First-principles data

Compound	Symmetry	System	Method	Remark	Result
Rb3Tl3Cl2Br4	Cm	-	DFT (LDA)	doubtful	harmonic mean of the directional hole effective masses 1.957 m₀
CaInVF6	No. 149	-	PBEsol+U	doubtful	calculated maximum bandgap in the neighbourhood of the Fermi energy 2.174 eV
YGa3Al2	No. 164	point defect V(Ga)^0 (10-fold site), 36-atom cell	DFT-PBEsol	doubtful	DOS near EF (about ±0.4 eV) 0.396 states/eV per atom
pyrite-type GeN2	No. 205	point defect C(N), 1 in 16	DFT (r2SCAN)	-	ΔE_sub 1.57 eV